Os2Al3-type Os2Al3(110) with a flat, clean surface, (1×1) surface cell | PBEsol + SOC + Boltzmann transport (remark: the same calculation in r2SCAN missed its lab check on pure metals) | diffusivity of surface scattering, 1 - p (0 if perfectly specular): 0.325 | ⟨Δρ·d⟩ per surface, average over current directions, thick film: 19.32 μΩ cm nm | dρ/d(1/t) per surface in the thick-film limit, J ∥ [1-10]: 5.77 μΩ cm nm | dρ/d(1/t) per surface in the thick-film limit, J ∥ [001]: 32.86 μΩ cm nm | diffuse scattering fraction 1 - p before relaxation (0 for specular scattering): 0.260 | surface-scattering contribution to the resistivity–thickness product per surface, thick-film limit, for fully diffuse scattering (p = 0): 59.43 μΩ cm nm
wurtzite Al0.67Sc0.33N with Ca on 2.08% of the cation sites and Hf on 2.08% of the cation sites, stress-free, one quasi-random Al30Sc16HfCaN48 cell | LDA (remark: not checked against measurements) | a lattice parameter: 3.273 Å | c lattice parameter: 4.915 Å
α-aluminum(III) oxide (No. 167), nearest-neighbor H_i–O_i pair, charge 0, spin 1/2, about C1 symmetry, nucleus: Al with 6 O at 1.80 to 2.24 Å, 1.8 Å from the atom with the most spin | HSE06 (remark: this charge is never the stable one; the isotropic part lacks core polarization) | ²⁷Al isotropic hyperfine coupling constant: -15.0 MHz | b(²⁷Al) = (A_∥ − A_iso)/2: 1.23 MHz
amorphous HfO2 with 6.7 OH per nm², reaction Ru(tmm)(CO)3 → Ru(tmm)(CO)2* + CO (Ru(tmm)(CO)3 = tricarbonyl(trimethylenemethane)ruthenium), 1.19 nm² cell | HSE06-D3(BJ)//r²SCAN+rVV10 (remark: r2SCAN+rVV10 missed its lab check on barriers; one patch of a glass that a learned potential made) | reaction barrier from the adsorbed state: 1.78 eV | ΔE_TS (vs. separated reactants): 0.71 eV
CH3-terminated amorphous SiO2 (4.1 Si-CH3 nm⁻²), C atom (bonded to 2 N, and to Si of the surface) of intact adsorbed 1,3-dimethylimidazol-2-ylidene, 0.69 nm⁻² coverage | HSE06 ΔSCF on r²SCAN+rVV10 geometries (remark: its lab check passed, but had no case like this; one small patch, and a learned potential made the glass) | binding energy E_b of the carbon 1s level with respect to the vacuum level of the surface without adsorbates (calibrated to one measured line): 291.61 eV
aqueous Ga-N scission with H3PO4 as the etching species (Ga(OH)2(H2O)-NHGa(OH)2(H2O) cluster for GaN), 3 added explicit waters, c(etchant) = 1 mol/L, via initial addition of the new group to the metal | LC-ωPBE-D3(BJ)/SMD//B3LYP-D4 (remark: this method missed its lab check; no saddle was found, so a constrained structure stands in for it; includes the metal's uptake of water; the metal may hold too few waters; forms with a further bridge, which can be much lower, were left out) | activation free energy from the separated reactants to the first transition state (Ga–O bond formation) at 25 °C: -10.0 kJ/mol
Sn2Ta (No. 70), r2SCAN-optimized geometry with lattice parameters a < b < c | HSE06 | ballistic conductance per unit area across the (111) plane: 0.409 ×10¹⁵ S/m²
an isolated pair of neutral Rb and Pd atoms, lowest electronic state found, relative to the separate atoms | scalar-relativistic r²SCAN (remark: not checked against measurements) | potential energy of interaction with the atoms 0.7 Å apart: 839.9 eV | potential energy of interaction with the atoms 0.8 Å apart: 514.7 eV | potential energy of interaction with the atoms 0.9 Å apart: 312.7 eV | potential energy of interaction with the atoms 1 Å apart: 190.9 eV | potential energy of interaction with the atoms 1.1 Å apart: 118.5 eV | potential energy of interaction with the atoms 1.2 Å apart: 74.50 eV
gas-phase fragmentation Ag(C2H4)⁺ → C2H4⁺ + Ag | ωB97M-V//ωB97X-D3(BJ) (remark: not checked against measurements) | ΔE of dissociation at 0 K: 4.46 eV
sphalerite-structure AlN:In (8.33 at.% of cations), relaxed lattice parameters and positions (zero stress), one Al44In4N48 SQS, no configurational averaging | r²SCAN+rVV10 (remark: not checked against measurements) | total energy difference with respect to the wurtzite phase: 26.5 meV per formula unit
P2 on Si-terminated CoSi2(111) | rev-vdW-DF2 (remark: some starts fell apart, so it may be short-lived) | Bader charge on the adsorbate (net): -0.81 e | adsorbate-induced work function change, one adsorbate per 1.12 nm²: 0.11 eV | highest unscaled harmonic adsorbate frequency ω_max: 307 cm^-1
the aqueous cleavage of the Si-N bond of Si(NHSiH3)F2-NHSiH3 (a cluster model of silicon nitride) by water, 3 further explicit waters, in pure water, associative path | r²SCAN-D4/SMD//B3LYP-D4 (remark: this method missed its lab check) | ΔG(separated reactants → product complex) at 25 °C: -31.1 kJ/mol
face-centered cubic elemental rhodium, nearest-neighbor Ni_Rh–V_Rh pair, in the lowest-lying minimum on its diffusion path | r²SCAN (remark: the same calculation in PBEsol missed its lab check) | relaxation volume: -7.1 Å^3
undercoordinated Si site (three C neighbors, one dangling bond) to which F has been added near the boundary between SiO2 and 4H-SiC(1-100), 0.4 Å into the 4H-SiC from interface 2 | HSE06 (remark: one site in one model; the site was built around H, so may be tight; a lower structure may be missing; not checked against measurements) | binding energy (positive if bound) relative to interstitial F 5.1 Å into the 4H-SiC (Fermi level at the VBM of 4H-SiC): 3.72 eV | binding energy (positive if bound) relative to interstitial F 5.1 Å into the 4H-SiC (Fermi level at mid-gap of 4H-SiC): 5.66 eV | binding energy (positive if bound) relative to interstitial F 5.1 Å into the 4H-SiC (Fermi level at the CBM of 4H-SiC): 4.67 eV
free-standing ZrO2 slab (parent phase: monoclinic P21/c, orientation: (100), cation layers: 6), 1 H2O(ads) per side per cell, cell area 28 Å² | one-shot HSE06 on r²SCAN+rVV10 orbitals and geometries (remark: this method missed its lab check; sensitive to the arrangement of H; the k-mesh can miss a band edge) | ionization energy from the bulk VBM averaged over both surfaces: 7.65 eV
carborundum (SiC) (No. 186), substitutional Sn on the Si site at the (3,1) single Shockley stacking fault on the (0001) plane, 4H, Zhdanov sequence towards the Si face, q = 0 | PBEsol on rescaled r²SCAN geometries (VASP) (remark: not checked against measurements) | ΔE_seg = E(site nearest fault plane) − E(bulk hexagonal site): 0.041 eV | segregation energy at the most stable site near the fault (relative to the bulk hexagonal site, negative if bound): 0.003 eV
HfCp2Me2 adsorbed on hydroxylated anatase TiO2(001), with 4.7 terminal OH per nm², non-dissociative adsorption, θ = 0.78 nm⁻² | r²SCAN+rVV10 (remark: the real surface's reconstruction is left out) | surface deformation energy: 0.03 eV | adsorbate strain energy (distortion/interaction analysis): 0.05 eV | adsorbate-surface interaction energy relative to the deformed fragments: -0.89 eV | nonlocal dispersion component of E_ads: -0.51 eV
aqueous In-P scission with HF as the etching species (InCl2(H2O)-PH2 cluster for InP), 3 added explicit waters, c(etchant) = 1 mol/L, via initial addition of the new group to the metal | ωB97M-V/SMD//B3LYP-D4 (remark: this method missed its lab check; includes the metal's uptake of water; the metal may hold too few waters) | E_el(reactant complex) − E_el(separated reactants): -42.9 kJ/mol | E_el(TS1) − E_el(separated reactants) for In–F bond formation with H transfer: -28.8 kJ/mol | electronic energy of the 1st intermediate (target bond intact, non-water ligand added to the metal) minus the sum of the electronic energies of the isolated reactants: -46.4 kJ/mol | relative electronic energy of TS2 (H transfer, separated reactants as zero): 14.4 kJ/mol | IM2 electronic energy vs. isolated reactants (non-water ligand added to metal, target bond unbroken): -62.9 kJ/mol | E_elec(TS3, In–P cleavage) − ΣE_elec(isolated reactants): -43.6 kJ/mol
clean Cu(111), C atom (bonded to 3 H and Si; one of 3 alike) of intact adsorbed SiMe3(NMe2), 1.14 nm⁻² coverage | r²SCAN on r²SCAN+rVV10 geometries | Bader effective charge of carbon in the ground state: -0.79 e | range (max − min) of C 1s shifts over like atoms in the initial-state approximation: 0.11 eV
glassy InGaZnO4, Ga atom (bonded to 4 O; to 5 O without the defect; 2.15 Å from the defect) at an O vacancy (charge +2; the missing O was bonded to 2 Ga and 1 Zn; nearest metals Ga at 2.1 Å, Zn at 2.2 Å, Ga at 2.6 Å, Zn at 3.0 Å and In at 3.2 Å) | r²SCAN (remark: not checked against measurements; a learned potential made the glass; without the cell's charged background, about 0.2 eV higher per unit of positive charge; with the core hole its sign may differ) | initial-state Ga 1s core-level binding energy shift relative to the Ga average in the defect-free film: -0.11 eV | Ga 1s binding energy shift in the initial-state approximation, relative to the same atom without the defect: 0.57 eV
TaN(10-11) surface reaction TaCl2* → TaCl* + Cl* (ε phase, N-terminated slab) | harmonic transition-state theory on r²SCAN+rVV10//rev-vdW-DF2 (remark: the same calculation in rev-vdW-DF2 missed its lab check on barriers) | 200 °C forward rate constant, log10(k/s⁻¹): 10.8 | 300 °C forward rate constant, log10(k/s⁻¹): 11.1 | 400 °C forward rate constant, log10(k/s⁻¹): 11.4 | lg(k_rev/s⁻¹) at 300 °C, site-normalised, unit coverages: 8.3
amorphous indium gallium zinc oxide with an atomic ratio of In:Ga:Zn = 5:1:6, O atom (bonded to 4 In; 3.31 Å from the defect) at an O vacancy holding two H (charge 0; as two H on metals; the missing O was bonded to 1 In and 3 Zn; nearest metals Zn at 1.9 Å, Zn at 1.9 Å, In at 2.1 Å, Zn at 2.2 Å and In at 3.6 Å) | r²SCAN (remark: not checked against measurements; a learned potential made the glass; with the core hole its sign may differ) | initial-state O 1s core-level binding energy shift relative to the O average in the defect-free film: 0.08 eV | O 1s binding energy shift in the initial-state approximation, relative to the same atom without the defect: -0.04 eV
CH3 adsorbed on Ru(10-15), surface cell area 1.35 nm² | RPBE//rev-vdW-DF2 (remark: at best metastable in rev-vdW-DF2) | average E_ads at 11.8 adsorbates/nm², negative for exothermic adsorption: -1.08 eV
O atom loss from gaseous ReO2(NH2) to form ReO(NH2) | CCSD(T)//ωB97X-D3(BJ) (remark: not checked against measurements; some of this molecule's thresholds have a large triples correction) | energy required to break the bond at T = 0 K: 7.29 eV